DFT results

the reaction Rh(EtCp)* + H* → Rh* + EtCpH* on Rh(111), EtCpH: 1-ethylcyclopentadiene by rev-vdW-DF2 (remark: this method missed its lab check; the saddle is only one stage's, and another may be higher; DFT didn't follow the whole path) => E_TS − E_IS, with the reactants adsorbed separately as the initial state 1.37 eV
4H-carborundum, complex formed by a native C interstitial and a native C interstitial, 4H polytype, charge 0, Cs symmetry, local vibrational mode: the 5th highest of 7 by r2SCAN (remark: may lie within the host's longitudinal optical band) => squared amplitude of the mode's normalized mass-weighted eigenvector on one C atom 1.44 Å from the defect's C 0.53, squared amplitude of the mode's normalized mass-weighted eigenvector on one C atom 1.42 Å from the defect's C 0.11, fractional contribution to the mode's kinetic energy from the defect's other carbon atom 0.11, fractional contribution of one of the defect's two carbon atoms to the kinetic energy of the mode 0.04, fraction of the mode's kinetic energy on a Si atom 1.75 Å from the defect's C atom 0.03, fraction of the mode's kinetic energy on a Si atom 1.71 Å from the defect's C atom 0.02
unimolecular decomposition of CBrI2(g) to CBrI(g) and I(g) by ωB97M-V//ωB97X-D3(BJ) (remark: not checked against measurements) => BDE at 0 K 1.77 eV
melt-quenched amorphous InGaZnO4 (quench rate 270 K/ps), O atom (bonded to 1 In and 2 Ga; to 2 In and 2 Ga without the defect; 3.65 Å from the defect) at interstitial H (charge -1; as a hydroxyl; nearest metals Ga at 2.6 Å, Zn at 2.6 Å, Ga at 2.7 Å, Zn at 2.7 Å and In at 3.0 Å) by r2SCAN (remark: not checked against measurements; a learned potential made the glass; it may ionize in a larger cell; metals trap two of the electrons, and in HSE06 such forms are almost never as stable as charge +1; includes a lasting rearrangement of the glass; without the cell's charged background, about 0.2 eV higher per unit of positive charge; with the core hole its sign may differ) => O 1s XPS binding energy shift (initial-state approximation) referenced to the mean of all O sites in the defect-free film -0.04 eV, defect-induced initial-state shift in the O 1s binding energy of the same atom -0.40 eV
nickel monoaluminide (NiAl) in Pm-3m, No. 221, vacancy-assisted Mn migration, Ni sublattice, paired with V_Ni, rich limits at the elemental references or the onset of spontaneous vacancy formation, other compounds not considered by r2SCAN (remark: this method missed its lab check; an upper bound; diffusion in real samples may be far faster) => activation energy of diffusion with equilibrium vacancies, Ni-rich 3.84 eV, activation energy of diffusion with equilibrium vacancies, Al-rich 2.78 eV
H⁻ + HOCH⁺ ion-pair channel of gas-phase CH2OH under electron impact, parent molecule: hydroxymethyl radical by ωB97M-V//ωB97X-D3(BJ) (remark: not checked against measurements) => E_th (thermochemical, 0 K) 11.54 eV
oxygen vacancy in amorphous Ga–Zn–O (Ga:Zn = 2:1), mean across samples, E_F at CBM, reservoir ½O2 by r2SCAN (remark: a learned potential made the glass; not checked against measurements) => formation energy of the most favorable site in the +2 charge state 3.03 eV, formation energy of the most favorable site in the 0 charge state 2.93 eV
HfZrO4 in Pc, Ag on Hf's site, an ordered alloy, in its lowest form at each charge by DD-r2SCAN (remark: the supercell may bias an open shell's anisotropy; not checked against measurements) => lowest diagonal component of the elastic dipole tensor in its principal axes, for charge state -2 and a Fermi level at the valence band edge (positive if it swells the crystal) 3.8 eV, elastic dipole P_mid (intermediate eigenvalue, positive for outward expansion of the crystal), charge -2, E_F = VBM 8.6 eV, highest principal component of the elastic dipole tensor, P_max (charge state -2, Fermi level at the valence band maximum, positive for expansion of the host) 14.1 eV